Calculated properties

| compound | symmetry | case | theory | remark | CBM effective mass [m_e] |
|---|---|---|---|---|---|
| zinc blende beryllium telluride | - | biaxially strained by -0.8% in the (111) plane | DFT-HSE06 | - | 0.34 |
| trigonal YLaSiN₂O₂ | P3m1, no. 156 | - | LAK | - | 0.51 |
| monoclinic Al₂Ga₃As₄Sb | Cm, no. 8 | - | LAK | doubtful | 0.21 |
| rhombohedral strontium orthovanadate (Sr₃V₂O₈) | R3̄m, no. 166 | biaxially strained by -1.5% in the (0001) plane | DFT-HSE06 | - | 1.86 |